r2SCAN+rVV10 on rev-vdW-DF2 geometries predicts that an ordered monolayer of the thiol C6H5F9S (R-SH → RS* + H*, R = 1H,1H,2H,2H-perfluorohexyl, H* on a surface anion) on bare Cu2O(111) (1.61 molecules per nm², 1 per cell) (remark: this kind of calculation missed its lab check; such changes were mostly too negative; a non-stoichiometric surface may be more stable; includes a rearrangement of the surface) has a vacuum level shift ΔE_vac on coating, excluding band bending of -1.08 eV.

optB88-vdW on rev-vdW-DF2 geometries gives an ordered monolayer of the sulfonic acid C8H18O3S (R-SO3H → RSO3* + ½ H2, R = octyl) on pristine (110) facet of W (4.72 molecules per nm², 1 per cell) (remark: this kind of calculation missed its lab check; such changes were mostly too negative; noisy by about 0.05 eV) a work function change upon coating of -3.42 eV.